At the r²SCAN+rVV10 level, Bi$_{4}$MgS$_{7}$ (P$\bar{3}$m1) shows a bulk modulus B$_{0}$ of 38 GPa.
According to r2SCAN, NH$_{4}$Cd$_{2}$ClF$_{4}$ (Pmmn) has a magnetic moment per atom of 0.00 Bohr magnetons per atom.
At the HSE06 level, SbB$_{3}$N$_{3}$F$_{3}$ (P1) shows a calculated direct band gap of 4.88 eV and a calculated SOC-corrected band gap of 4.26 eV.
At the r2SCAN level, Zr$_{10}$Pb$_{3}$B$_{16}$ (P3m1) shows a surface energy weighted by Wulff facet area fractions of 0.63 J/m^2.
According to r2SCAN, Sc$_{3}$GeN$_{2}$ (P6$_{3}$/mmc) has a heat of formation of -1.70 eV per atom.
According to r²SCAN+rVV10, HgF$_{2}$·H$_{2}$O (P2$_{1}$/m) has a magnetic moment per atom of 0.00 Bohr magnetons per atom.
At the r2SCAN level, the MgBe$_{2}$N$_{2}$(0001) surface (P$\bar{3}$m1) shows a surface energy γ of 1.46 J/m^2.
According to r2SCAN, Al$_{3}$RuO$_{6}$ (R3) has a heat of formation of -2.62 eV per atom.
At the r²SCAN+rVV10 level, NaNbTe2(001) (No. 11) shows a surface energy γ of 0.56 J/m^2.
At the r2SCAN level, Mn$_{2}$Co$_{2}$Al (I4/mmm) shows a magnetic moment per atom of 0.00 Bohr magnetons per atom.
According to r2SCAN, Ca$_{10}$(O$_{2}$)(PO$_{4}$)$_{6}$ (P$\bar{3}$) has a mean atomic volume of 12.3 Å³/atom.
According to r2SCAN, Mg$_{6}$Zr$_{2}$C (R$\bar{3}$m) has a mean atomic volume of 21.3 Å³/atom.